Formula, Case, Method, Result
exchange reaction AlF3(g) + AlCl3(g) → AlClF2(g) + AlCl2F(g), -, ωB97X-D3(BJ), "distance between the newly bonded Al and Cl atoms in the first product 2.06 angstrom; Mayer bond index for the Al-Cl bond formed in the first product 1.27; Hirshfeld partial charge on the Al atom of the first product 0.75 e; Al-F distance (new bond, second product) 1.64 angstrom; MBO of the newly formed Al–F bond in product 2 1.15; Hirshfeld charge on Al in the second product 0.64 e"
initial complex of WOCl4 with Al(C2H5)3 on the gas-phase ligand-exchange pathway to WO(C2H5)Cl3 + Al(C2H5)2Cl, S = 0, ωB97X-D3(BJ), Al–Cl distance (bond formed in the reaction) 2.31 angstrom; bond order (Mayer) of the Al–Cl bond formed on going from reactants to products 0.51
initial complex of RhCl(PF3)2 with Al(CH3)3 on the gas-phase ligand-exchange pathway to Rh(CH3)(PF3)2 + Al(CH3)2Cl, S = 0, ωB97X-D3(BJ), Al–Cl distance (bond formed in the reaction) 3.46 angstrom; bond order (Mayer) of the Al–Cl bond formed on going from reactants to products 0.00
gas-phase silyl group transfer between AlCl3 and SiH4 producing Al(SiH3)Cl2 and HCl, -, ωB97X-D3(BJ), reacting Al-Cl bond length in reactant 1 2.07 angstrom; first-reactant Mayer bond order for the Al–Cl bond that undergoes reaction 1.27; Hirshfeld charge of Al in the first reactant 0.54 e; d(H–Si) of the reacting bond in the second reactant 1.48 angstrom; Mayer bond order (MBO) of the reactive H–Si bond in the second reactant 0.96
transition state for the gas-phase ligand-exchange reaction WCl6 + Al(CH3)3 → W(CH3)Cl5 + Al(CH3)2Cl, on the singlet potential energy surface, ωB97X-D3(BJ), d(Al–Cl) of the forming bond 2.31 angstrom; Mayer bond order of the forming Al-Cl bond 0.50
NbHCl4···AlH2Cl product complex formed by gas-phase ligand exchange between NbCl5 and AlH3, S = 0, ωB97X-D3(BJ), Al–Cl distance (bond formed in the reaction) 2.10 angstrom; bond order (Mayer) of the Al–Cl bond formed on going from reactants to products 1.18
gaseous AlCl2F, -, PBE0-D3(BJ), "r(Al–Cl) between the central atom and the ligand 2.064 angstrom; r(Al–F) between the central atom and the ligand 1.633 angstrom; central-atom Al partial charge, IAO scheme 1.30 e; atoms-in-molecules (AIM) charge of the central Al 2.46 e"
Al(C2H5)(CH3)2···Al(C2H5)2Cl product complex formed by gas-phase ligand exchange between Al(CH3)2Cl and Al(C2H5)3, S = 0, ωB97X-D3(BJ), Al–Cl distance (bond formed in the reaction) 2.30 angstrom; bond order (Mayer) of the Al–Cl bond formed on going from reactants to products 0.61
intermediate of the gas-phase ligand exchange AlCl3 + Al(N(CH3)2)3 → Al(N(CH3)2)Cl2 + Al(N(CH3)2)2Cl, "2S+1 = 1, both reactant-side and product-side bonds present", ωB97X-D3(BJ), Al–Cl distance (bond broken in the reaction) 2.24 angstrom; MBO(Al–Cl) for the bond broken during the reaction 0.76; Al–N distance (bond broken in the reaction) 1.97 angstrom; MBO(Al–N) for the bond broken during the reaction 0.65; Al–N distance (bond formed in the reaction) 1.90 angstrom; bond order (Mayer) of the Al–N bond formed on going from reactants to products 0.77
reactant complex (RC) for the abstraction AlCl3(g) + CH3(g) → AlCl2(g) + CH3Cl(g), doublet spin state, ωB97X-D3(BJ), Al–Cl distance (bond broken in the reaction) 2.09 angstrom; MBO(Al–Cl) for the bond broken during the reaction 1.20; C–Cl distance (bond formed in the reaction) 3.34 angstrom; bond order (Mayer) of the C–Cl bond formed on going from reactants to products 0.00
gaseous AlCl3(AsH3), -, PBE0-D3(BJ), "R(Al-Cl), central atom-ligand 2.102 angstrom; R(Al-As), central atom-ligand 2.577 angstrom; intrinsic atomic orbital partial charge on the central aluminum 0.86 e; Q_Bader of the central Al 2.40 e"
IrH(CO)3···AlH2Cl product complex formed by gas-phase ligand exchange between IrCl(CO)3 and AlH3, S = 0, ωB97X-D3(BJ), Al–Cl distance (bond formed in the reaction) 2.10 angstrom; bond order (Mayer) of the Al–Cl bond formed on going from reactants to products 1.16
TaH(CH3)3Cl···AlH2Cl product complex formed by gas-phase ligand exchange between Ta(CH3)3Cl2 and AlH3, S = 0, ωB97X-D3(BJ), Al–Cl distance (bond formed in the reaction) 2.11 angstrom; bond order (Mayer) of the Al–Cl bond formed on going from reactants to products 1.12
gaseous AlCl2(Me-amd), "Me-amd: N,N'-dimethylacetamidinato", PBE0-D3(BJ), "R(Al-Cl), central atom-ligand 2.108 angstrom; d_min(Al-N), central atom to ligand 1.894 angstrom; longest Al–N distance from central atom to ligand 1.897 angstrom; intrinsic atomic orbital partial charge on the central aluminum 1.09 e; Q_Bader of the central Al 2.46 e"
the gas-phase protolysis AlCl3 + (CH3)3CNH2 → Al((CH3)3CNH)Cl2 + HCl, -, ωB97X-D3(BJ), reacting Al-Cl bond length in reactant 1 2.07 angstrom; first-reactant Mayer bond order for the Al–Cl bond that undergoes reaction 1.27; Hirshfeld charge of Al in the first reactant 0.54 e; d(H–N) of the reacting bond in the second reactant 1.02 angstrom; Mayer bond order (MBO) of the reactive H–N bond in the second reactant 0.99
gas-phase exchange reaction of (TMEDA)CoCl2 with AlH3 yielding (TMEDA)CoHCl and AlH2Cl, tmeda: tetramethylethylenediamine, ωB97X-D3(BJ), "Al-Cl distance (new bond, second product) 2.10 angstrom; MBO of the newly formed Al–Cl bond in product 2 1.18; Hirshfeld charge on Al in the second product 0.52 e"
intermediate in the gas-phase ligand-exchange reaction AlCl3 + AlH(CH3)2 → AlHCl2 + Al(CH3)2Cl, "2S+1 = 1, both reactant-side and product-side bonds present", ωB97X-D3(BJ), Al–Cl distance (bond formed in the reaction) 2.33 angstrom; bond order (Mayer) of the Al–Cl bond formed on going from reactants to products 0.56
transition state for the gas-phase ligand-exchange reaction SiH2Cl2 + AlH3 → SiH3Cl + AlH2Cl, on the singlet potential energy surface, ωB97X-D3(BJ), d(Al–Cl) of the forming bond 2.23 angstrom; Mayer bond order of the forming Al-Cl bond 0.71
gaseous AlCl(OH)2⁺, "doublet, cation of: chlorodihydroxoaluminium", ωB97X-D3(BJ), internuclear separation R(Al–Cl) 2.112 angstrom; shortest distance from the central aluminum atom to a ligand oxygen atom 1.615 angstrom; center-to-ligand d_max(Al–O) 1.733 angstrom; smallest angle subtended at aluminum by its chlorine and oxygen neighbours 80 °; widest angle at aluminum between Al–Cl and Al–O bonds 137 °; O–Al–O angle 143 °
gaseous AlCl(SMe), name: chloro(methanethiolato)aluminium, ωB97X-D3(BJ), internuclear separation R(Al–Cl) 2.113 angstrom; internuclear separation R(Al–S) 2.175 angstrom; Cl–Al–S angle 116 °
intermediate in the gas-phase ligand-exchange reaction NbCl5 + Al(C2H5)3 → Nb(C2H5)Cl4 + Al(C2H5)2Cl, "2S+1 = 1, both reactant-side and product-side bonds present", ωB97X-D3(BJ), Al–Cl distance (bond formed in the reaction) 2.25 angstrom; bond order (Mayer) of the Al–Cl bond formed on going from reactants to products 0.60
intermediate in the gas-phase ligand-exchange reaction WOCl4 + AlH3 → WH(O)Cl3 + AlH2Cl, "2S+1 = 1, both reactant-side and product-side bonds present", ωB97X-D3(BJ), Al–Cl distance (bond formed in the reaction) 2.29 angstrom; bond order (Mayer) of the Al–Cl bond formed on going from reactants to products 0.61
pre-reaction complex of the gas-phase silylation AlCl3 + Si2H6 → Al(SiH3)Cl2 + SiH3Cl, S = 0, ωB97X-D3(BJ), Al–Cl distance (bond broken in the reaction) 2.09 angstrom; MBO(Al–Cl) for the bond broken during the reaction 1.18; length of the silicon–silicon bond that breaks during the reaction 2.33 angstrom; Mayer bond index of the scissile Si–Si bond 0.92; Al–Si distance (bond formed in the reaction) 3.02 angstrom; bond order (Mayer) of the Al–Si bond formed on going from reactants to products 0.17
exchange reaction RhCl3(g) + Al(C2H5)3(g) → Rh(C2H5)Cl2(g) + Al(C2H5)2Cl(g), -, ωB97X-D3(BJ), "Al-Cl distance (new bond, second product) 2.11 angstrom; MBO of the newly formed Al–Cl bond in product 2 1.14; Hirshfeld charge on Al in the second product 0.56 e"
gaseous AlCl2(StBu)⁺, "doublet, cation of: (tert-butanethiolato)dichloroaluminium", ωB97X-D3(BJ), Al(center)–Cl(ligand) distance 2.039 angstrom; internuclear separation R(Al–S) 2.299 angstrom; Cl–Al–Cl angle 134 °; smallest angle subtended at aluminum by its chlorine and sulfur neighbours 112 °; widest angle at aluminum between Al–Cl and Al–S bonds 113 °
an intermediate of the gas-phase ligand exchange MoCl4 + Al(N(CH3)2)3 → Mo(N(CH3)2)Cl3 + Al(N(CH3)2)2Cl, "triplet, with both the old and the new bonds", ωB97X-D3(BJ), Al–Cl distance (bond formed in the reaction) 2.24 angstrom; bond order (Mayer) of the Al–Cl bond formed on going from reactants to products 0.82
intermediate in the gas-phase ligand-exchange reaction Al(CH3)2Cl + Zn(C2H5)2 → Al(C2H5)(CH3)2 + Zn(C2H5)Cl, "2S+1 = 1, both reactant-side and product-side bonds present", ωB97X-D3(BJ), Al–Cl distance (bond broken in the reaction) 2.28 angstrom; MBO(Al–Cl) for the bond broken during the reaction 0.58; Zn–C distance (bond broken in the reaction) 2.12 angstrom; MBO(Zn–C) for the bond broken during the reaction 0.57; Al–C distance (bond formed in the reaction) 2.15 angstrom; bond order (Mayer) of the Al–C bond formed on going from reactants to products 0.52